Simulation summary

1. wurtzite gallium(III) nitride (space group P6<sub>3</sub>mc, No. 186), Sc on the Ga site next to the Ga vacancy, lowest-energy configuration for each charge state: DD-r²SCAN (remark: not checked against measurements) defect relaxation volume in charge state -2 at E<sub>F</sub> = E<sub>VBM</sub> 8.6 Å^3, V<sub>rel</sub> (q = -2, E<sub>F</sub> = CBM) -3.4 Å^3, ∂E^f/∂ε<sub>biax</sub>, (001) plane, tensile ε > 0, q = -2, E<sub>F</sub> = VBM -202 meV/%, strain sensitivity of the defect formation energy under [100] uniaxial tensile stress, signed minimum over orientations (q = -2, Fermi level at VBM) -81 meV/%, maximum strain derivative of the defect formation energy over orientations, uniaxial tension along [100], charge state -2, Fermi level at the VBM -59 meV/%
2. diamond cubic Si (space group Fd-3m), Se on Si's site next to Te on Si's site, in its lowest form at each charge: DD-r²SCAN defect relaxation volume in charge state +2 at E<sub>F</sub> = E<sub>VBM</sub> 18.7 Å^3, V<sub>rel</sub> (q = +2, E<sub>F</sub> = CBM) 13.2 Å^3, ∂E^f/∂ε<sub>biax</sub>, (001) plane, tensile ε > 0, q = +2, E<sub>F</sub> = VBM -146 meV/%, strain sensitivity of the defect formation energy under [110] uniaxial tensile stress, signed minimum over orientations (q = +2, Fermi level at VBM) -108 meV/%, maximum strain derivative of the defect formation energy over orientations, uniaxial tension along [110], charge state +2, Fermi level at the VBM -29 meV/%
3. wurtzite aluminum nitride (space group P6<sub>3</sub>mc, No. 186), Si on the Al site next to Ti on the Al site, lowest-energy configuration for each charge state: HSE (remark: not checked against measurements) defect relaxation volume in charge state +1 at E<sub>F</sub> = E<sub>VBM</sub> 1.2 Å^3, V<sub>rel</sub> (q = +1, E<sub>F</sub> = CBM) 8.2 Å^3, ∂E^f/∂ε<sub>biax</sub>, (001) plane, tensile ε > 0, q = +1, E<sub>F</sub> = VBM 24 meV/%, strain sensitivity of the defect formation energy under [100] uniaxial tensile stress, signed minimum over orientations (q = +1, Fermi level at VBM) -10 meV/%, maximum strain derivative of the defect formation energy over orientations, uniaxial tension along [100], charge state +1, Fermi level at the VBM 24 meV/%
4. zirconium trialuminide (Al<sub>3</sub>Zr) (space group Pm-3m, No. 221), interstitial C atom next to the Al vacancy: r²SCAN ΔV<sub>rel</sub>, 216-site supercell 6.4 Å^3, distance from the point-defect atom to the closest aluminum atom 1.97 Å, separation between the C defect and the vacancy center 2.11 Å, Bader charge on the C point-defect atom -2.87 e
5. theta-TaN (space group P-6m2), Au on Ta's site next to a vacancy of Ta, in the lowest form on its migration path: r²SCAN (remark: a rival form or path lies close; not checked against measurements) defect relaxation volume -0.2 Å^3
6. diamond (carbon), S on a lattice site next to S on a lattice site, lowest-energy configuration for each charge state: r²SCAN defect relaxation volume in charge state +2 at E<sub>F</sub> = E<sub>VBM</sub> 17.9 Å^3, V<sub>rel</sub> (q = +2, E<sub>F</sub> = CBM) 19.5 Å^3, ∂E^f/∂ε<sub>biax</sub>, (001) plane, tensile ε > 0, q = +2, E<sub>F</sub> = VBM -898 meV/%, strain sensitivity of the defect formation energy under [110] uniaxial tensile stress, signed minimum over orientations (q = +2, Fermi level at VBM) -477 meV/%, maximum strain derivative of the defect formation energy over orientations, uniaxial tension along [110], charge state +2, Fermi level at the VBM -409 meV/%
7. C-type yttria, Cl on the O site next to the O vacancy, lowest-energy state along the hop path: r²SCAN (remark: a rival form or path lies close; not checked against measurements) defect relaxation volume in charge state +1 at E<sub>F</sub> = E<sub>VBM</sub> 14.2 Å^3, V<sub>rel</sub> (q = +1, E<sub>F</sub> = CBM) 18.6 Å^3
8. monoclinic zirconium dioxide (space group P2<sub>1</sub>/c, No. 14), Ta on the Zr site next to the O vacancy, lowest-energy configuration for each charge state: DD-r²SCAN (remark: not checked against measurements) defect relaxation volume in charge state +1 at E<sub>F</sub> = E<sub>VBM</sub> -6.0 Å^3, V<sub>rel</sub> (q = +1, E<sub>F</sub> = CBM) -5.7 Å^3, ∂E^f/∂ε<sub>biax</sub>, (001) plane, tensile ε > 0, q = +1, E<sub>F</sub> = VBM 94 meV/%, strain coefficient of the formation energy for uniaxial stress along [100], tension positive, charge state q = +1, E<sub>F</sub> = VBM 58 meV/%
9. 3C-gallium(III) phosphide, Mo on the Ga site, lowest-energy configuration for each charge state: DD-r²SCAN (remark: not checked against measurements) defect relaxation volume in charge state -1 at E<sub>F</sub> = E<sub>VBM</sub> 1.2 Å^3, V<sub>rel</sub> (q = -1, E<sub>F</sub> = CBM) 4.0 Å^3, ∂E^f/∂ε<sub>biax</sub>, (001) plane, tensile ε > 0, q = -1, E<sub>F</sub> = VBM -8 meV/%, strain coefficient of the formation energy for uniaxial stress along [110], tension positive, charge state q = -1, E<sub>F</sub> = VBM -4 meV/%
10. sphalerite zinc telluride, interstitial O atom, lowest-energy state along the hop path: HSE (remark: not checked against measurements) V<sub>rel</sub> (q = 0) 14.4 Å^3
11. bixbyite indium(III) oxide, Mg on the In site next to Sn on the In site, lowest-energy configuration for each charge state: DD-r²SCAN (remark: not checked against measurements) defect relaxation volume in charge state +1 at E<sub>F</sub> = E<sub>VBM</sub> -5.4 Å^3, V<sub>rel</sub> (q = +1, E<sub>F</sub> = CBM) 0.3 Å^3
12. HfZrO4 (space group Pc), C on O's site next to Ga on Hf's site, an ordered alloy, in its lowest form at each charge: r²SCAN (remark: not checked against measurements) defect relaxation volume in charge state +1 at E<sub>F</sub> = E<sub>VBM</sub> 3.5 Å^3, V<sub>rel</sub> (q = +1, E<sub>F</sub> = CBM) 5.6 Å^3, ∂E^f/∂ε<sub>biax</sub>, (001) plane, tensile ε > 0, q = +1, E<sub>F</sub> = VBM 22 meV/%, strain coefficient of the formation energy for uniaxial stress along [100], tension positive, charge state q = +1, E<sub>F</sub> = VBM -23 meV/%
13. α-Al2O3 (space group R-3c), Si on Al's site next to Y on Al's site, in its lowest form at each charge: DD-r²SCAN (remark: not checked against measurements) defect relaxation volume in charge state -1 at E<sub>F</sub> = E<sub>VBM</sub> 23.5 Å^3, V<sub>rel</sub> (q = -1, E<sub>F</sub> = CBM) 15.4 Å^3, ∂E^f/∂ε<sub>biax</sub>, (001) plane, tensile ε > 0, q = -1, E<sub>F</sub> = VBM -764 meV/%, strain coefficient of the formation energy for uniaxial stress along [100], tension positive, charge state q = -1, E<sub>F</sub> = VBM -270 meV/%
14. 4H-silicon carbide, Be on the Si site next to S on the C site, lowest-energy configuration for each charge state: r²SCAN (remark: not checked against measurements) V<sub>rel</sub> (q = 0) 6.8 Å^3, formation energy sensitivity to equibiaxial tensile strain in the (001) plane for the defect with charge 0, ∂E<sub>form</sub>/∂ε -174 meV/%, rate of change of the formation energy with uniaxial-stress tensile strain along [100], q = 0, lowest value over orientations -75 meV/%, strain derivative of the defect formation energy for uniaxial stress along [100] (tensile strain positive), charge state 0, maximum over defect orientations -67 meV/%
15. zinc-blende indium(III) phosphide (space group F-43m, No. 216), interstitial Be atom, lowest-energy state along the hop path: GGA-PBEsol (remark: a rival form or path lies close; the same calculation in r2SCAN missed its lab check) defect relaxation volume in charge state +2 at E<sub>F</sub> = E<sub>VBM</sub> 11.4 Å^3, V<sub>rel</sub> (q = +2, E<sub>F</sub> = CBM) 37.1 Å^3
16. zinc-blende ZnSe (space group F-43m), Cu on Zn's site, in its lowest form at each charge: r²SCAN (remark: not checked against measurements) V<sub>rel</sub> (q = 0) -4.2 Å^3, minimum dE_f/dε over defect orientations for biaxial tensile strain in the (001) plane, charge state 0 -29 meV/%, (dE_f/dε_∥)_max over orientations, (001) biaxial strain, tension positive, q = 0 36 meV/%, rate of change of the formation energy with uniaxial-stress tensile strain along [110], q = 0, lowest value over orientations -15 meV/%, strain derivative of the defect formation energy for uniaxial stress along [110] (tensile strain positive), charge state 0, maximum over defect orientations 18 meV/%
17. monoclinic hafnia, Nb on the Hf site next to Y on the Hf site, lowest-energy configuration for each charge state: HSE (remark: not checked against measurements) defect relaxation volume in charge state +1 at E<sub>F</sub> = E<sub>VBM</sub> 3.3 Å^3, V<sub>rel</sub> (q = +1, E<sub>F</sub> = CBM) 3.4 Å^3
18. CaF2 (space group Fm-3m), interstitial Be, in the lowest form on its migration path: HSE (remark: a rival form or path lies close; not checked against measurements) defect relaxation volume in charge state +2 at E<sub>F</sub> = E<sub>VBM</sub> 23.6 Å^3, V<sub>rel</sub> (q = +2, E<sub>F</sub> = CBM) 48.0 Å^3
19. cubic cadmium telluride, Te vacancy next to an interstitial H atom, lowest-energy configuration for each charge state: HSE (remark: not checked against measurements) defect relaxation volume in charge state +1 at E<sub>F</sub> = E<sub>VBM</sub> 0.5 Å^3, V<sub>rel</sub> (q = +1, E<sub>F</sub> = CBM) 14.2 Å^3, (dE_f/dε_∥)_min over orientations, (001) biaxial strain, tension positive, q = +1, E<sub>F</sub> = E<sub>VBM</sub> -21 meV/%, largest (most positive) strain derivative of the formation energy among defect orientations, (001) biaxial tension, charge state +1, Fermi level at the valence band maximum 39 meV/%, strain sensitivity of the defect formation energy under [110] uniaxial tensile stress, signed minimum over orientations (q = +1, Fermi level at VBM) -15 meV/%, maximum strain derivative of the defect formation energy over orientations, uniaxial tension along [110], charge state +1, Fermi level at the VBM 54 meV/%
20. ZB gallium(III) arsenide, Si on the As site next to an interstitial Li atom, lowest-energy configuration for each charge state: r²SCAN V<sub>rel</sub> (q = 0) 6.3 Å^3, formation energy sensitivity to equibiaxial tensile strain in the (001) plane for the defect with charge 0, ∂E<sub>form</sub>/∂ε -33 meV/%, rate of change of the formation energy with uniaxial-stress tensile strain along [110], q = 0, lowest value over orientations -18 meV/%, strain derivative of the defect formation energy for uniaxial stress along [110] (tensile strain positive), charge state 0, maximum over defect orientations -14 meV/%
21. Al<sub>3</sub>Ni (space group Pnma, No. 62), off-center C on the Al site, Al(8d) site: r²SCAN (remark: another form has nearly the same energy) ΔV<sub>rel</sub>, 192-site supercell -6.2 Å^3, Δr(C), displacement of the defect atom from the site centre 1.44 Å
22. titanium aluminide (TiAl) (space group P4/mmm, No. 123), interstitial He atom, most stable position, He coordination: 1 Ti + 4 Al: r²SCAN (remark: run without spin, though r2SCAN would give the crystal moments; rough, from a coarse k-mesh) defect relaxation volume 8.5 Å^3
23. HfN (space group Fm-3m), Ar trapped at a vacancy of N, Ar next to 6 Hf and 12 N: r²SCAN (remark: rough, from a coarse k-mesh) defect relaxation volume 13.3 Å^3
24. AlIr (space group Pm-3m, No. 221), bound Ar–vacancy pair, with the vacancy on the Al site,, Ar coordinated by 8 Ir and 6 Al: r²SCAN (remark: the real crystal is probably full of vacancies, unlike this ideal one; rough, from a coarse k-mesh) defect relaxation volume 9.6 Å^3